Simulation summary

HF adsorbed on amorphous SiO2 with 4.1 OH per nm², coverage 0.69 per nm², intact
functional: r2SCAN+rVV10
remark: one small patch, and a learned potential made the glass; the surface is metastable, as it has a lower form
deformation energy of the surface: 0.07 eV
deformation energy of the adsorbate: 0.04 eV
interaction energy of the deformed adsorbate and surface: -0.84 eV
nonlocal dispersion term of the adsorption energy: -0.07 eV
zero-point energy change on adsorption: 0.08 eV
highest harmonic wavenumber of the adsorbate: 3288 cm-1

hydroxylated monoclinic HfO2(001) (7.6 bridging OH per nm²) with adsorbed HCl, not dissociated, surface concentration 0.95E14 cm-2
functional: r2SCAN+rVV10
remark: at best metastable, as a reacted form is lower in r2SCAN+rVV10
deformation energy of the surface: 0.10 eV
deformation energy of the adsorbate: 0.05 eV
interaction energy of the deformed adsorbate and surface: -0.55 eV
nonlocal dispersion term of the adsorption energy: -0.15 eV
zero-point energy change on adsorption: 0.06 eV
highest harmonic wavenumber of the adsorbate: 2170 cm-1

MoOCl4 adsorbed on the clean, buckled-dimer Si(100)-p(2×2) surface, not dissociated, surface concentration 0.85E14 cm-2
functional: r2SCAN+rVV10
remark: partly dissociated, with a bond stretched by over 18%; at best metastable, as a reacted form is lower in r2SCAN+rVV10
deformation energy of the surface: 1.41 eV
deformation energy of the adsorbate: 4.07 eV
interaction energy of the deformed adsorbate and surface: -10.23 eV
nonlocal dispersion term of the adsorption energy: -0.48 eV
zero-point energy change on adsorption: 0.01 eV
highest harmonic wavenumber of the adsorbate: 854 cm-1

hexafluorobutadiene adsorbed on hydroxylated α-Al2O3(0001), with 15.3 bridging OH per nm², not dissociated, surface concentration 0.73E14 cm-2
functional: r2SCAN+rVV10
deformation energy of the surface: 0.03 eV
deformation energy of the adsorbate: 0.07 eV
interaction energy of the deformed adsorbate and surface: -0.80 eV
nonlocal dispersion term of the adsorption energy: -0.40 eV